- (10-10)-oriented Ti₃CN₂ surface (P-3m1, No. 164), film thickness 10.4 Å: PET-MAD-S 1.6 (machine-learned potential) surface formation energy 3.44 J/m2
- MnP-type NiSi (Pnma), (001) surface, 5.6 Å film: PBE DOS within ~0.2 eV of EF 0.614 states/eV per atom